Relaxed structures from a DFT study of these cases:
- C on O's site with added H near the interface of amorphous Al2O3 on bixbyite In2O3(001)
- C on O's site near the interface of amorphous Al2O3 on bixbyite In2O3(001)

They can include metastable forms and reference structures, such as a clean host or a free molecule. Learned potentials proposed many of the starting structures, and made any amorphous part.

A periodic cell (Al44CHIn48O137, charge -1), relaxed in HSE06:
231
Lattice="10.1571 0 0 0 10.1571 0 0 0 26.5713" pbc="T T T"
O 1.571 1.087 0.007
O 9.565 3.172 0.002
O 6.499 3.96 0.196
O 1.934 4.474 0.173
O 3.862 9.431 0.35
In 2.658 7.724 0.919
In 0.098 4.922 1.03
In 7.599 7.712 1.148
In 0.207 9.793 1.088
In 7.872 2.654 1.154
In 2.712 2.794 1.197
In 5.311 5.393 1.207
In 5.267 0.532 1.26
O 9.307 1.205 2.114
O 1.186 6.395 2.125
O 6.308 9.062 2.131
O 4.186 4.013 2.235
O 3.991 6.76 2.301
O 1.713 9.123 2.414
O 3.65 1.323 2.542
O 8.759 4.116 2.482
O 6.766 6.299 2.507
O 9.066 8.626 2.476
O 6.487 1.693 2.642
O 1.375 3.609 2.65
In 7.822 0.097 3.332
In 2.646 5.219 3.303
In 0.486 7.728 3.642
In 9.986 2.662 3.676
In 5.51 7.73 3.652
In 4.908 2.662 3.758
In 2.66 0.136 3.979
In 7.792 5.208 4.043
O 4.007 8.709 4.737
O 1.353 1.692 4.825
O 6.441 3.667 4.819
O 9.106 6.789 4.794
O 6.786 9.169 4.846
O 8.748 1.262 4.864
O 3.657 4.124 4.902
O 1.731 6.342 4.864
O 6.325 6.424 5.22
O 1.254 9.099 5.197
O 4.098 1.319 5.269
O 9.21 4.022 5.252
In 0.161 0.49 6.217
In 2.693 2.696 6.224
In 7.782 2.691 6.224
In 5.225 4.892 6.231
In 0.158 5.576 6.217
In 2.676 7.77 6.203
In 7.757 7.77 6.202
In 5.235 9.959 6.197
O 6.346 1.36 7.171
O 1.278 4.045 7.199
O 4.104 6.439 7.173
O 9.182 9.118 7.155
O 8.736 6.36 7.541
O 3.65 9.203 7.521
O 1.724 1.282 7.567
O 9.129 1.729 7.63
O 6.811 4.128 7.551
O 1.337 6.809 7.622
O 6.414 8.754 7.607
O 4.038 3.668 7.66
In 7.756 0.174 8.393
In 2.694 5.248 8.423
In 4.868 7.799 8.74
In 9.956 7.786 8.748
In 0.508 2.71 8.76
In 5.596 2.724 8.778
In 2.697 0.177 9.091
In 7.778 5.26 9.095
O 6.425 6.842 9.818
O 1.344 8.768 9.838
O 6.823 1.319 9.931
O 4.037 1.75 9.899
O 9.134 3.678 9.869
O 3.646 6.4 9.928
O 8.733 9.222 9.901
O 1.719 4.144 9.974
O 1.275 1.382 10.326
O 6.389 4.092 10.304
O 9.204 6.443 10.312
O 4.1 9.173 10.293
In 5.216 0.564 11.312
In 2.705 2.718 11.326
In 7.815 2.75 11.296
In 0.151 4.894 11.313
In 5.275 5.651 11.3
In 2.694 7.829 11.275
In 7.72 7.812 11.276
In 0.123 10.017 11.255
O 4.159 4.071 12.158
O 6.322 9.195 12.197
O 1.241 6.444 12.336
O 9.235 1.402 12.379
O 6.459 1.85 12.633
O 6.824 6.403 12.6
O 4.039 6.887 12.639
O 9.112 8.781 12.581
O 1.648 9.211 12.573
O 8.793 4.141 12.665
O 3.658 1.373 12.771
O 1.385 3.666 12.755
In 7.735 0.172 13.387
In 2.758 5.311 13.386
In 4.96 2.795 13.832
In 0.375 7.762 13.764
In 10.067 2.751 13.984
In 5.471 7.88 14.023
In 2.611 0.021 14.147
In 7.891 5.35 14.156
O 3.85 4.297 14.813
O 7.134 9.021 14.822
O 8.959 6.981 14.901
O 6.763 3.623 15.086
O 8.772 1.216 15.2
O 5.793 1.348 15.23
O 1.265 1.438 15.177
O 6.153 6.189 15.233
O 2.11 6.303 15.246
C 4.081 9.091 15.209
O 9.403 4.188 15.382
O 1.001 8.906 15.403
H 3.483 8.338 15.723
Al 7.298 2.047 15.795
Al 8.049 8.118 15.941
Al 0.042 0.195 16.12
Al 6.035 4.788 16.239
Al 4.727 0.413 16.267
Al 3.107 5.01 16.296
O 1.653 3.956 16.5
Al 1.671 7.36 16.651
Al 0.092 4.822 16.78
O 3.635 1.691 16.917
Al 1.932 2.196 16.875
O 9.131 9.117 16.964
O 4.649 4.236 17.158
O 0.151 6.551 17.266
O 7.049 7.666 17.332
O 7.483 4.924 17.378
O 0.644 1.113 17.572
O 7.382 2.119 17.572
O 2.994 6.284 17.592
O 5.718 10.056 17.593
O 1.444 8.591 17.977
Al 4.086 3.084 18.427
Al 8.021 3.552 18.417
O 9.777 4.024 18.409
Al 7.471 6.357 18.382
Al 9.85 8.165 18.36
Al 5.885 8.475 18.467
O 2.316 2.876 18.642
Al 6.592 0.892 18.766
O 4.207 8.211 18.942
O 5.956 6.493 19.227
Al 0.758 0.744 19.314
Al 3.8 6.376 19.264
Al 2.596 8.754 19.28
O 5.05 1.848 19.445
O 8.77 6.994 19.438
Al 1.031 3.633 19.547
O 6.87 9.415 19.598
O 6.937 3.917 19.723
O 4.194 4.519 19.653
O 9.766 9.534 19.66
O 2.451 0.277 19.784
O 7.724 1.448 20.099
O 2.183 7.277 20.122
O 0.23 2.187 20.236
Al 5.881 5.246 20.56
O 1.801 4.748 20.677
Al 8.242 9.851 20.688
Al 3.943 1.016 20.784
Al 6.452 2.567 20.918
O 4.345 6.314 21.166
Al 8.479 6.817 21.238
Al 3.595 4.21 21.443
O 3.074 2.413 21.538
Al 1.551 6.343 21.458
Al 9.253 2.267 21.645
O 7.227 5.712 21.679
O 5.539 1.204 21.769
O 5.418 3.928 21.776
O 7.856 8.395 21.819
O 3.739 9.472 21.782
O 9.989 6.18 21.949
O 9.143 0.533 22.078
O 7.742 2.978 22.112
Al 4 7.705 22.191
O 0.187 3.38 22.579
O 2.365 7.301 22.765
Al 1.881 2.792 22.907
O 1.476 0.916 22.953
Al 6.887 4.248 23.065
O 2.799 4.434 23.07
Al 2.933 10.13 23.198
Al 0.002 0.042 23.427
Al 9.949 4.977 23.353
Al 6.909 8.315 23.358
Al 5.707 1.189 23.504
O 5.203 7.737 23.506
O 0.113 8.529 23.951
O 6.872 10.022 24.017
O 4.09 0.892 24.144
O 8.413 4.723 24.111
O 6.142 2.73 24.188
O 6.102 5.392 24.168
O 7.935 7.41 24.439
O 0.894 5.822 24.487
Al 1.754 7.63 24.497
O 2.496 9.292 24.633
O 1.676 2.977 24.683
O 9.48 0.998 24.816
Al 4.835 6.352 24.919
Al 2.402 4.731 25.002
Al 7.492 5.827 25.223
Al 7.908 0.323 25.405
O 3.15 6.799 25.389
Al 9.448 7.773 25.403
O 4.19 4.6 25.541
Al 0.451 2.175 25.627
Al 5.303 3.227 25.643
Al 3.206 0.42 25.753
O 6.053 6.722 26.292
O 0.877 8.034 26.319
O 8.61 9.126 26.337
O 4.217 1.957 26.448
O 6.931 1.144 26.547
O 8.799 6.325 26.516

A periodic cell (Al44In48O138), relaxed in r2SCAN:
230
Lattice="10.1571 0 0 0 10.1571 0 0 0 26.5713" pbc="T T T"
O 6.51 4.068 0.098
O 1.991 4.495 0.24
O 3.935 9.515 0.337
In 2.739 7.812 0.985
In 7.912 2.725 1.11
In 0.133 4.965 1.129
In 0.258 9.895 1.086
In 5.346 0.598 1.25
In 7.674 7.779 1.152
In 2.741 2.794 1.27
In 5.428 5.459 1.304
O 9.341 1.282 2.073
O 1.262 6.468 2.115
O 6.36 9.114 2.11
O 4.238 4.052 2.214
O 4.065 6.81 2.326
O 9.13 8.694 2.45
O 1.761 9.196 2.379
O 3.699 1.344 2.53
O 8.758 4.158 2.464
O 6.865 6.373 2.523
O 6.541 1.77 2.604
O 1.383 3.673 2.662
In 7.85 0.138 3.327
In 2.702 5.266 3.328
In 0.5 7.761 3.649
In 9.999 2.689 3.689
In 5.553 7.784 3.674
In 4.941 2.68 3.77
In 2.689 0.161 3.993
In 7.808 5.226 4.072
O 4.008 8.721 4.741
O 1.364 1.7 4.804
O 6.46 3.684 4.814
O 9.118 6.812 4.786
O 6.805 9.199 4.841
O 8.762 1.273 4.853
O 3.667 4.132 4.893
O 1.735 6.351 4.866
O 9.218 4.023 5.246
O 6.319 6.436 5.221
O 1.26 9.108 5.181
O 4.108 1.335 5.265
In 0.155 0.476 6.208
In 2.682 2.694 6.218
In 7.778 2.684 6.22
In 5.219 4.901 6.236
In 0.161 5.574 6.213
In 2.671 7.769 6.207
In 7.754 7.767 6.202
In 5.223 9.952 6.202
O 6.333 1.345 7.156
O 1.251 4.025 7.206
O 4.085 6.425 7.192
O 9.185 9.096 7.163
O 6.78 4.097 7.543
O 8.717 6.327 7.538
O 3.631 9.194 7.531
O 1.703 1.262 7.562
O 9.1 1.7 7.626
O 1.334 6.799 7.633
O 6.398 8.725 7.613
O 4.004 3.652 7.659
In 7.743 0.137 8.372
In 2.657 5.215 8.422
In 0.475 2.674 8.745
In 5.537 2.661 8.732
In 9.925 7.74 8.735
In 4.839 7.77 8.733
In 2.633 0.123 9.084
In 7.749 5.205 9.067
O 6.375 6.762 9.804
O 6.751 1.227 9.914
O 3.978 1.701 9.905
O 9.082 3.629 9.85
O 1.286 8.706 9.879
O 8.676 9.163 9.921
O 1.69 4.104 10.015
O 3.597 6.327 9.971
O 1.2 1.319 10.346
O 6.312 4.005 10.288
O 9.173 6.406 10.342
O 4.026 9.096 10.314
In 7.735 2.653 11.222
In 5.2 5.537 11.234
In 7.66 7.742 11.219
In 5.16 0.479 11.26
In 2.639 2.631 11.308
In 0.093 4.835 11.296
In 2.614 7.754 11.28
In 0.049 9.934 11.256
O 6.221 9.071 12.184
O 9.096 1.274 12.332
O 4.129 3.968 12.28
O 1.17 6.316 12.495
O 6.384 1.756 12.614
O 8.704 4.045 12.608
O 6.744 6.296 12.576
O 1.542 9.086 12.641
O 3.934 6.788 12.672
O 8.957 8.709 12.662
O 3.571 1.281 12.796
O 1.359 3.558 12.811
In 7.562 0.086 13.419
In 2.729 5.163 13.379
In 9.931 2.572 13.798
In 4.888 2.656 13.821
In 0.181 7.663 13.758
In 5.457 7.699 13.81
In 2.51 0.012 14.134
In 7.745 5.19 14.119
O 4.158 9.067 14.736
O 6.902 8.9 14.866
O 0.922 1.194 15.003
O 6.446 3.625 15.071
O 3.807 4.641 15.06
O 8.91 6.738 15.079
O 8.541 1.06 15.211
O 5.754 1.216 15.2
O 9.127 3.877 15.264
O 6.202 6.283 15.273
O 1.039 8.787 15.409
Al 7.167 2.076 15.75
Al 7.709 7.807 15.906
Al 4.776 0 15.987
Al 9.929 0.073 16.007
O 3.261 0.911 16.13
Al 5.531 4.855 16.135
O 1.297 5.921 16.092
O 1.532 3.477 16.316
Al 0.103 4.574 16.346
O 3.529 7.418 16.543
Al 1.74 7.592 16.514
Al 1.852 1.755 16.62
Al 2.823 4.734 16.607
O 9.013 8.869 16.844
O 4.421 3.807 17.213
O 7.117 4.93 17.337
O 3.856 6.159 17.273
O 6.875 7.636 17.437
O 0.538 0.837 17.474
O 7.207 2.071 17.528
O 5.446 9.882 17.593
O 9.596 4.036 17.998
O 1.228 8.132 18.141
Al 7.818 3.579 18.248
Al 7.37 6.3 18.406
Al 9.613 8.356 18.435
O 2.326 2.364 18.456
O 2.006 4.967 18.485
Al 5.695 8.324 18.627
Al 6.436 0.82 18.681
Al 3.972 3.059 18.694
Al 0.991 3.561 18.815
O 4.001 7.917 19.118
Al 3.33 6.078 19.174
Al 0.796 0.788 19.252
O 8.835 6.951 19.32
O 4.959 1.754 19.443
O 6.119 6.634 19.531
Al 2.409 8.518 19.481
O 6.727 9.43 19.618
O 9.661 9.654 19.62
O 6.939 3.961 19.723
O 4.101 4.504 19.782
O 2.312 0.065 19.869
O 7.686 1.453 20.014
O 0.241 2.356 19.977
O 2.122 6.954 20.334
Al 6.032 5.373 20.747
Al 8.156 9.913 20.685
Al 4.058 0.961 20.875
Al 6.558 2.583 20.922
Al 8.609 6.818 21.208
Al 9.291 2.311 21.451
O 4.507 6.163 21.535
O 3.229 2.461 21.568
Al 3.883 4.268 21.561
O 5.66 1.213 21.772
O 5.579 3.91 21.834
O 7.442 5.679 21.77
O 7.932 8.399 21.772
O 3.854 9.494 21.797
Al 1.69 6.334 21.925
O 9.224 0.592 21.963
O 10.085 6.154 21.965
O 7.831 2.963 22.093
O 2.343 4.696 22.251
Al 4.178 7.726 22.257
O 0.17 3.37 22.431
Al 1.836 2.825 22.717
O 1.559 0.961 22.878
O 2.537 7.515 22.915
Al 7.043 4.202 23.149
Al 3 10.151 23.223
Al 0.048 0.125 23.365
Al 10.005 4.92 23.352
Al 7.053 8.332 23.376
Al 5.828 1.193 23.517
O 5.338 7.821 23.582
O 0.177 8.616 23.922
O 7.032 10.056 23.979
O 4.195 0.926 24.117
O 6.256 2.748 24.18
O 8.527 4.663 24.195
O 6.227 5.418 24.164
O 1.029 5.865 24.37
O 8.052 7.383 24.427
O 1.713 3.216 24.485
Al 1.846 7.786 24.62
O 9.576 1.117 24.745
O 2.532 9.433 24.702
Al 4.926 6.382 24.898
O 4.138 4.587 25.096
Al 2.384 4.904 25.183
Al 7.574 5.813 25.286
Al 8.029 0.416 25.386
Al 9.512 7.831 25.395
Al 0.548 2.327 25.546
O 3.22 6.828 25.463
Al 5.306 3.309 25.557
Al 3.298 0.541 25.767
O 6.098 6.74 26.288
O 0.954 8.042 26.276
O 8.705 9.202 26.298
O 4.27 2.064 26.414
O 1.66 1.245 26.501
O 6.997 1.212 26.493
O 9.639 3.269 26.53
O 8.876 6.374 26.531
